BaBS3 [P1]; SevenNet-0 (machine-learned potential); G_Hill 7.61 GPa; Young's modulus (Voigt–Reuss–Hill average) 20.28 GPa; νH 0.333; longitudinal sound speed in the polycrystalline material 3.142 km s⁻¹; transverse wave speed cT in a polycrystalline solid 1.574 km s⁻¹; Debye temperature from elastic constants 176.5 K
tin sulfide SnS2 [R-3m, no. 166], (0001) biaxial strain, ε = +1.6%; rev-vdW-DF2; cell volume per atom 24 Å³ per atom
Sc-Zn-In compound ScZn2In [P4/mmm, no. 123]; PBEsol; Debye temperature from elastic constants 330.0 K
beta-Co2As2O7, external pressure of 5 GPa; r2SCAN; lowest optical-branch frequency at the BZ center (negative for an imaginary mode) -283.2 cm-1
yttrium scandium vanadium oxide YScV2O8 [I-4, no. 82], (001) biaxial strain, ε = +0.75%; PET-MAD-S 1.6 (machine-learned potential); cell volume per atom 11 Å³ per atom
Si7C [P-4m2, no. 115], (110) biaxial strain, ε = -0.8%; PET-OMAD-S (machine-learned potential); strain energy 1.124 meV per atom; mean biaxial stress (tension positive) -1.348 GPa
HfZrS3Te [P3m1]; LAK (remark: doubtful: it includes the strain energy of another functional's geometry); formation energy per atom -1.6 eV per atom
Zn2STe [R3m], +1.8% shear strain between [0001] and [1-100]; r2SCAN; strain energy 0.606 meV per atom; τ 0.452 GPa
KICl [Cm, no. 8]; PBEsol; formation energy per atom -1.3 eV per atom
Au-Ag-Zn compound Au2AgZn [P4/mmm, no. 123], external pressure of 6 GPa; PET-MAD-S 1.6 (machine-learned potential); cell volume per atom 16 Å³ per atom
SrCa2LaNi [P4/mmm], -0.75% biaxial strain in the (100) plane; PBEsol; cell volume per atom 34 Å³ per atom
MgAl2O4 [Cmcm], +1% uniaxial strain along [001]; evGW0@r²SCAN; computed bandgap energy 8.5 eV